Simulation summary

## orthorhombic Ti₃Sn [Cmcm], (0 0 1) surface, 9.5 Å thin film
DFT (PBE) results
surface energy γ: 1.6 J m⁻²